Calculated properties

According to HSE06, a neutral copper vacancy (VCu) in Ca2Pt3Cu (R-3m, #166) (supercell of 24 atoms) has a N(E) within ~0.4 eV of EF of 0.399 states/eV per atom.
At the HSE06 level, a substitutional tin impurity at the germanium site (SnGe) in Y2CdGe2 (P4/mbm, #127) (site fraction 1/12) shows a N(E) within ~0.4 eV of EF of 0.241 states/eV per atom.
At the PBEsol level, ScTiIr (P31m, #157) shows a N(E) within ~0.4 eV of EF of 1.066 states/eV per atom.
At the HSE06 level, Ta7Mo (C2/m, #12) shows a N(E) within ~0.4 eV of EF of 0.961 states/eV per atom.
At the r2SCAN-L level, a substitutional gold impurity at the lithium site (AuLi) in Li3SrTa4O12 (Im-3, #204) (site fraction 1/6) shows a N(E) within ~0.4 eV of EF of 0.148 states/eV per atom.
According to OFR2, Nb5Mo (P4/mmm, #123) has a N(E) within ~0.4 eV of EF of 1.222 states/eV per atom.
At the HSE06 level, a neutral Zr vacancy in MgZr2Pd9 (P4/mmm) (24-atom cell) shows a N(E) within ~0.4 eV of EF of 0.531 states/eV per atom.
At the PBEsol level, a substitutional sulfur impurity at the selenium site (SSe) (site 1 of 2) in Y4AsSe3 (I4/mmm, #139) (site fraction 1/12) shows a N(E) within ~0.4 eV of EF of 0.409 states/eV per atom.
At the PBEsol level, a neutral titanium vacancy (VTi) (site 3 of 3) in Ti5Ga2N3 (R-3m, #166) (supercell of 40 atoms) shows a N(E) within ~0.4 eV of EF of 0.420 states/eV per atom.
According to HSE06, a neutral tungsten vacancy (VW) (site 2 of 3) in W3Si5C8 (Cm, #8) (supercell of 32 atoms) (remark: doubtful: the average over energy may be far from the value at the Fermi level itself, and can even change the other way) has a N(E) within ~0.4 eV of EF of 0.090 states/eV per atom.
According to PBEsol, a substitutional cadmium impurity at the magnesium site (CdMg) in MgLa2Ir3Ge4 (P-4m2, #115) (site fraction 1/4) has a N(E) within ~0.4 eV of EF of 0.593 states/eV per atom.
According to LAK, Mg3LaY2Ag3 (Amm2, #38) has a N(E) within ~0.4 eV of EF of 0.784 states/eV per atom.
At the PBEsol level, a substitutional silver impurity at the palladium site (AgPd) in Nb2Mn3Pd (P63/mmc, #194) (site fraction 1/6) (remark: doubtful: the average over energy may be far from the value at the Fermi level itself, and can even change the other way) shows a N(E) within ~0.4 eV of EF of 0.979 states/eV per atom.
At the HSE06+D3(BJ) level, Bi substituting for Se in NbW3S6Se2 (Imm2) (1 in 4) (remark: doubtful: the cell isn't fully relaxed) shows a N(E) within ~0.4 eV of EF of 0.264 states/eV per atom.
At the LDA level, C54-TiSi2 shows a N(E) within ~0.4 eV of EF of 0.376 states/eV per atom.
At the SOGGA level, a neutral Au vacancy in MnAu2Al (P63/mmc) (32-atom cell) shows a N(E) within ~0.4 eV of EF of 0.407 states/eV per atom, a degree of spin polarisation around EF of -17.63 %, a total spin moment per cell of 33.41 μ_B and a largest local magnetic moment (spin contribution) of 4.093 μ_B.
At the r2SCAN-L level, a substitutional zirconium impurity at the tantalum site (ZrTa) in TiTaCo5Pt (Pmm2, #25) (site fraction 1/4) shows a N(E) within ~0.4 eV of EF of 1.010 states/eV per atom.
According to LDA, In substituting for Zn in Y2Ni3ZnGe4 (P-4m2) (1 in 4) has a N(E) within ~0.4 eV of EF of 0.409 states/eV per atom.
According to HSE06, a substitutional calcium impurity at the magnesium site (CaMg) in Mg2LaPt2 (P2/m, #10) (site fraction 1/12) has a N(E) within ~0.4 eV of EF of 0.443 states/eV per atom.
At the HSE06 level, a neutral platinum vacancy (VPt) in Y2PtSi (Amm2, #38) (supercell of 24 atoms) shows a N(E) within ~0.4 eV of EF of 0.421 states/eV per atom.
At the r2SCAN+SOC level, a neutral germanium vacancy (VGe) (next to 3 Ge, 3 Mo, 2 Si and 2 W) in WMoSiGe3 (Cm, #8) (supercell of 36 atoms) shows a N(E) within ~0.4 eV of EF of 0.330 states/eV per atom.
At the optB88-vdW level, a substitutional rhodium impurity at the niobium site (RhNb) in beta-Nb2C (site fraction 1/18) shows a N(E) within ~0.4 eV of EF of 0.487 states/eV per atom.
According to HSE06, In3B3P5As (P3m1, #156) has a N(E) within ~0.4 eV of EF of 0.034 states/eV per atom.
At the rev-vdW-DF2 level, Ni5AlS2 (I4/mmm, #139) shows a N(E) within ~0.4 eV of EF of 0.582 states/eV per atom.